* ZrO2 (polar orthorhombic Pca2₁) doped with Lu on 18.8% of the cation sublattice and charge-balanced by vacancies on 4.69% of O sites, stress-free, one Zr26Lu6O61 SQS, monodomain, 1 = long axis, 3 = polarization direction with fluorite as the nonpolar reference: r2SCAN+rVV10 (remark: not checked against measurements; the polar phase is strongly distorted) elastic constant C11 325 GPa, elastic constant C22 395 GPa, elastic constant C33 374 GPa, elastic constant C23 130 GPa, elastic constant C13 93 GPa, elastic constant C12 132 GPa
* polar orthorhombic (Pca21) HfO2 with Sc on 6.25% of the cation sites and compensating vacancies on 1.56% of the O sites, (001) film at +2% biaxial strain, one quasi-random Hf30Sc2O63 cell, single domain, axis 1 the long one and 3 along the polarization as counted from fluorite: LDA (remark: not checked against measurements) elastic constant C11 325 GPa, elastic constant C22 381 GPa, elastic constant C33 364 GPa, elastic constant C23 119 GPa, elastic constant C13 101 GPa, elastic constant C12 110 GPa
* wurtzite-type AlN with scandium substituted on 33.3% of the cation sites, (0001) thin film under +3% biaxial strain, one quasirandom Al32Sc16N48 supercell, monodomain state: LDA (remark: not checked against measurements) elastic constant C11 294 GPa, elastic constant C12 153 GPa, elastic constant C13 144 GPa, elastic constant C33 105 GPa, elastic constant C44 130 GPa
* polar orthorhombic (Pca21) ZrO2, (111) film at +3% biaxial strain, single domain, axis 1 the long one and 3 along the polarization as counted from fluorite: r2SCAN+rVV10 (remark: not checked against measurements) elastic constant C11 240 GPa, elastic constant C22 355 GPa, elastic constant C33 362 GPa, elastic constant C23 102 GPa, elastic constant C13 55 GPa, elastic constant C12 73 GPa
* GaN (wurtzite), Li content 2.08% and Hf content 4.17% of cation sites, single-domain, fully relaxed Ga45Hf2LiN48 supercell, one special quasi-random structure: r2SCAN (remark: not checked against measurements) elastic constant C11 340 GPa, elastic constant C12 130 GPa, elastic constant C13 99 GPa, elastic constant C33 361 GPa, elastic constant C44 92 GPa
* polar orthorhombic Hf0.5Zr0.5O2 with Si substituting for 6.25% of the cations, film orientation (111), biaxial strain -1%, alloy model: one Hf15Zr15Si2O64 SQS, domain state: single, tensor axes: 1 = long axis, 3 = P direction from the fluorite reference: PBEsol (remark: not checked against measurements) elastic constant C11 313 GPa, elastic constant C22 373 GPa, elastic constant C33 368 GPa, elastic constant C23 136 GPa, elastic constant C13 101 GPa, elastic constant C12 133 GPa
* polar orthorhombic HfO2 with Te substituting for 12.5% of the cations, stress-free, one Hf28Te4O64 SQS, monodomain, 1 = long axis, 3 = polarization direction with fluorite as the nonpolar reference: r2SCAN+rVV10 (remark: not checked against measurements) elastic constant C11 370 GPa, elastic constant C22 363 GPa, elastic constant C33 367 GPa, elastic constant C23 126 GPa, elastic constant C13 117 GPa, elastic constant C12 158 GPa
* Y,Ti-codoped polar orthorhombic (Pca2_1) ZrO2 with Y on 12.5% and Ti on 6.25% of the cation sites and compensating vacancies on 3.12% of the O sites, stress-free, one Zr26Y4Ti2O62 SQS, monodomain, 1 = long axis, 3 = polarization direction with fluorite as the nonpolar reference: r2SCAN (remark: not checked against measurements; the polar phase is strongly distorted) elastic constant C11 333 GPa, elastic constant C22 379 GPa, elastic constant C33 378 GPa, elastic constant C23 125 GPa, elastic constant C13 102 GPa, elastic constant C12 132 GPa
* wurtzite AlN with La on 8.33% of the cation sites, (0001) film at -3% biaxial strain, one quasi-random Al44La4N48 cell, single domain: r2SCAN+rVV10 (remark: not checked against measurements) elastic constant C11 378 GPa, elastic constant C12 176 GPa, elastic constant C13 118 GPa, elastic constant C33 399 GPa, elastic constant C44 86 GPa
* ZnO (wurtzite), Li content 4.17% and Sc content 4.17% of cation sites, single-domain, fully relaxed Zn44Li2Sc2O48 supercell, one special quasi-random structure: r2SCAN+rVV10 (remark: not checked against measurements) elastic constant C11 200 GPa, elastic constant C12 126 GPa, elastic constant C13 112 GPa, elastic constant C33 199 GPa, elastic constant C44 36 GPa
* Y/W co-substituted Pca2₁ ZrO2 (Y on 12.5% of cation sites, W on 6.25% of cation sites), stress-free, one Zr26Y4W2O64 SQS, monodomain, 1 = long axis, 3 = polarization direction with fluorite as the nonpolar reference: HSE06 (remark: not checked against measurements) elastic constant C11 277 GPa, elastic constant C22 355 GPa, elastic constant C33 362 GPa, elastic constant C23 117 GPa, elastic constant C13 78 GPa, elastic constant C12 104 GPa
* wurtzite-type AlN with erbium substituted on 4.17% of the cation sites, single-domain, fully relaxed Al46Er2N48 supercell, one special quasi-random structure: HSE06 (remark: not checked against measurements) elastic constant C11 382 GPa, elastic constant C12 140 GPa, elastic constant C13 114 GPa, elastic constant C33 353 GPa, elastic constant C44 115 GPa
* AlN (wurtzite), Zn content 8.33% and Si content 8.33% of cation sites, (0001) thin film under +2% biaxial strain, one quasirandom Al40Zn4Si4N48 supercell, monodomain state: r2SCAN (remark: not checked against measurements) elastic constant C11 357 GPa, elastic constant C12 107 GPa, elastic constant C13 102 GPa, elastic constant C33 324 GPa, elastic constant C44 122 GPa
* wurtzite-type GaN with boron substituted on 16.7% of the cation sites, (0001) thin film under +2% biaxial strain, one quasirandom Ga40B8N48 supercell, monodomain state: r2SCAN (remark: not checked against measurements) elastic constant C11 345 GPa, elastic constant C12 105 GPa, elastic constant C13 95 GPa, elastic constant C33 404 GPa, elastic constant C44 111 GPa
* Hf0.5Zr0.5O2 (polar orthorhombic Pca2₁) doped with Dy on 12.5% of the cation sublattice and charge-balanced by vacancies on 3.12% of O sites, stress-free, one Hf14Zr14Dy4O62 SQS, monodomain, 1 = long axis, 3 = polarization direction with fluorite as the nonpolar reference: PBEsol (remark: not checked against measurements) elastic constant C11 320 GPa, elastic constant C22 366 GPa, elastic constant C33 369 GPa, elastic constant C23 130 GPa, elastic constant C13 114 GPa, elastic constant C12 141 GPa
* La,Ti-codoped polar orthorhombic (Pca2_1) ZrO2 with La on 6.25% and Ti on 3.12% of the cation sites and compensating vacancies on 1.56% of the O sites, stress-free, one Zr29La2TiO63 SQS, monodomain, 1 = long axis, 3 = polarization direction with fluorite as the nonpolar reference: HSE06 (remark: not checked against measurements) elastic constant C11 273 GPa, elastic constant C22 360 GPa, elastic constant C33 358 GPa, elastic constant C23 115 GPa, elastic constant C13 78 GPa, elastic constant C12 102 GPa
* wurtzite-type BeO with zinc substituted on 4.17% of the cation sites, single-domain, fully relaxed Be46Zn2O48 supercell, one special quasi-random structure: r2SCAN (remark: not checked against measurements) elastic constant C11 438 GPa, elastic constant C12 126 GPa, elastic constant C13 93 GPa, elastic constant C33 475 GPa, elastic constant C44 138 GPa
* GaN (wurtzite), Mg content 25% and Sn content 25% of cation sites, single-domain, fully relaxed Ga24Mg12Sn12N48 supercell, one special quasi-random structure: PBEsol (remark: not checked against measurements; the gap is narrow, which makes responses unsure) elastic constant C11 260 GPa, elastic constant C12 108 GPa, elastic constant C13 87 GPa, elastic constant C33 267 GPa, elastic constant C44 69 GPa
* polar orthorhombic (Pca21) Hf0.5Zr0.5O2 with uncompensated vacancies on 1.56% of the O sites, (111) film at 0% biaxial strain, one quasi-random Hf16Zr16O63 cell, single domain, axis 1 the long one and 3 along the polarization as counted from fluorite: LDA (remark: not checked against measurements) elastic constant C11 411 GPa, elastic constant C22 397 GPa, elastic constant C33 367 GPa, elastic constant C23 132 GPa, elastic constant C13 131 GPa, elastic constant C12 170 GPa
* polar orthorhombic ZrO2 with Ce substituting for 6.25% of the cations, film orientation (001), biaxial strain -1%, alloy model: one Zr30Ce2O64 SQS, domain state: single, tensor axes: 1 = long axis, 3 = P direction from the fluorite reference: PBEsol (remark: not checked against measurements) elastic constant C11 388 GPa, elastic constant C22 376 GPa, elastic constant C33 376 GPa, elastic constant C23 137 GPa, elastic constant C13 128 GPa, elastic constant C12 169 GPa
* wurtzite-type Al0.67Sc0.33N with lanthanum substituted on 8.33% of the cation sites, (0001) thin film under -2% biaxial strain, one quasirandom Al28Sc16La4N48 supercell, monodomain state: PBEsol (remark: not checked against measurements) elastic constant C11 250 GPa, elastic constant C12 142 GPa, elastic constant C13 119 GPa, elastic constant C33 224 GPa, elastic constant C44 64 GPa
* polar orthorhombic (Pca21) ZrO2 with N on 3.12% of the anion sites and compensating vacancies on 1.56% of the O sites, stress-free, Zr32O61N2 cell, single domain, axis 1 the long one and 3 along the polarization as counted from fluorite: r2SCAN+rVV10 (remark: not checked against measurements) elastic constant C11 376 GPa, elastic constant C22 386 GPa, elastic constant C33 388 GPa, elastic constant C23 131 GPa, elastic constant C13 115 GPa, elastic constant C12 149 GPa
* wurtzite-type ZnO with magnesium substituted on 75% of the cation sites, single-domain, fully relaxed Mg36Zn12O48 supercell, one special quasi-random structure: LDA (remark: not checked against measurements) elastic constant C11 207 GPa, elastic constant C12 117 GPa, elastic constant C13 107 GPa, elastic constant C33 154 GPa, elastic constant C44 52 GPa
* wurtzite AlN with In on 8.33% of the cation sites, (0001) film at -2% biaxial strain, one quasi-random Al44In4N48 cell, single domain: LDA (remark: not checked against measurements) elastic constant C11 410 GPa, elastic constant C12 169 GPa, elastic constant C13 116 GPa, elastic constant C33 419 GPa, elastic constant C44 99 GPa
* B4-type AlN with 16.7% of its cation sites occupied by In, columnar dopant ordering along the c axis, Al40In8N48 supercell, zero stress, monodomain: PBEsol (remark: not checked against measurements) elastic constant C11 342 GPa, elastic constant C12 131 GPa, elastic constant C13 103 GPa, elastic constant C33 337 GPa, elastic constant C44 96 GPa
* polar orthorhombic (Pca21) HfO2 with Al on 12.5% of the cation sites and compensating vacancies on 3.12% of the O sites, with the dopants filling adjacent cation planes in turn, normal to the polar phase's b axis, σ = 0, Hf28Al4O62 simulation cell, monodomain, direction 1 = longest axis, direction 3 = +P defined from the fluorite structure: LDA (remark: not checked against measurements) elastic constant C11 379 GPa, elastic constant C22 379 GPa, elastic constant C33 360 GPa, elastic constant C23 128 GPa, elastic constant C13 120 GPa, elastic constant C12 152 GPa
* La,Ti-codoped polar orthorhombic (Pca2_1) Hf0.5Zr0.5O2 with La on 6.25% and Ti on 3.12% of the cation sites and compensating vacancies on 1.56% of the O sites, stress-free, one Zr15Hf14La2TiO63 SQS, monodomain, 1 = long axis, 3 = polarization direction with fluorite as the nonpolar reference: PBEsol (remark: not checked against measurements) elastic constant C11 325 GPa, elastic constant C22 355 GPa, elastic constant C33 348 GPa, elastic constant C23 120 GPa, elastic constant C13 106 GPa, elastic constant C12 130 GPa
* wurtzite GaN with B on 8.33% of the cation sites, (0001) film at -2% biaxial strain, one quasi-random Ga44B4N48 cell, single domain: LDA (remark: not checked against measurements) elastic constant C11 426 GPa, elastic constant C12 176 GPa, elastic constant C13 115 GPa, elastic constant C33 466 GPa, elastic constant C44 100 GPa
* ZrO2 in the polar orthorhombic phase (space group Pca2_1, No. 29) with uncompensated V_O on 3.12% of O sites, σ = 0, Zr32O62 simulation cell, monodomain, direction 1 = longest axis, direction 3 = +P defined from the fluorite structure: LDA (remark: not checked against measurements) elastic constant C11 392 GPa, elastic constant C22 373 GPa, elastic constant C33 326 GPa, elastic constant C23 123 GPa, elastic constant C13 125 GPa, elastic constant C12 167 GPa
* hexagonal wurtzite Al0.67Sc0.33N with a cation-site Hf fraction of 2.08% and an anion-site C fraction of 2.08%, single-domain, fully relaxed Al31Sc16HfCN47 supercell, one special quasi-random structure: HSE06 (remark: not checked against measurements) elastic constant C11 311 GPa, elastic constant C12 153 GPa, elastic constant C13 134 GPa, elastic constant C33 195 GPa, elastic constant C44 109 GPa
* wurtzite-type Al0.83Sc0.17N with lutetium substituted on 4.17% of the cation sites, single-domain, fully relaxed Al38Sc8Lu2N48 supercell, one special quasi-random structure: r2SCAN+rVV10 (remark: not checked against measurements) elastic constant C11 336 GPa, elastic constant C12 145 GPa, elastic constant C13 127 GPa, elastic constant C33 274 GPa, elastic constant C44 104 GPa
* wurtzite AlN with Sc on 25% of the cation sites, (0001) film at 0% biaxial strain, one quasi-random Al36Sc12N48 cell, single domain: r2SCAN (remark: not checked against measurements) elastic constant C11 332 GPa, elastic constant C12 146 GPa, elastic constant C13 127 GPa, elastic constant C33 251 GPa, elastic constant C44 107 GPa